When an isolated slab with 6 metal-atom layers built from bulk antipolar Pbca ZrO2 in the (001) orientation (indexed on a 10.1 × 5.3 × 5.1 Å cell, in-plane lattice relaxed, with areas as cut, bare) is calculated with r2SCAN+rVV10 (remark: not checked against measurements), the lower principal in-plane strain from the bulk's lattice (positive if tensile) is -0.49 %, the higher principal in-plane strain from the bulk's lattice (positive if tensile) is -0.18 % and the energy gained by relaxing the in-plane lattice is 0.9 meV per cation.